Simulation summary

At the r²SCAN+rVV10 level, EuPSe3 [P21/c] (at a temperature of 300 K) shows a median heat-carrier MFP of 29 nm, a median vg (heat carriers) of 1.8 km s⁻¹ and a thermal-conductivity-weighted median phonon lifetime of 15 ps.
According to r2SCAN, Mg2NiCr3S8 [R-3m] (at 600 K) has a median heat-carrier MFP of 22 nm, a median vg (heat carriers) of 3.4 km s⁻¹ and a thermal-conductivity-weighted median phonon lifetime of 5.4 ps.
At the r2SCAN level, K2Na4Be2O5 [P42/mnm] (at a temperature of 600 K) shows a median heat-carrier MFP of 10 nm, a median vg (heat carriers) of 3.2 km s⁻¹ and a thermal-conductivity-weighted median phonon lifetime of 2.6 ps.
At the r2SCAN level, Zn2GaCr3Se8 [R-3m] (at a temperature of 600 K) shows a median heat-carrier MFP of 56 nm, a median vg (heat carriers) of 2.6 km s⁻¹ and a thermal-conductivity-weighted median phonon lifetime of 18 ps.
At the r²SCAN+rVV10 level, MgCdTe2 [P3m1] (at 300 K) shows a median heat-carrier MFP of 89 nm, a median vg (heat carriers) of 1.5 km s⁻¹ and a thermal-conductivity-weighted median phonon lifetime of 50 ps.
At the r2SCAN level, wurtzite-stannite Ag2ZnSiS4 (at a temperature of 300 K) shows a median heat-carrier MFP of 29 nm, a median vg (heat carriers) of 1.8 km s⁻¹ and a thermal-conductivity-weighted median phonon lifetime of 14 ps.
According to r²SCAN+U, Sr2AlVO5 [Ima2] (at a temperature of 600 K) has a median heat-carrier MFP of 16 nm, a median vg (heat carriers) of 3.3 km s⁻¹ and a thermal-conductivity-weighted median phonon lifetime of 4.3 ps.
At the r²SCAN+rVV10 level, Ba2MnHfSe5 [Cmc21] (at a temperature of 600 K) shows a median heat-carrier MFP of 10 nm, a median vg (heat carriers) of 1.6 km s⁻¹ and a thermal-conductivity-weighted median phonon lifetime of 5.5 ps.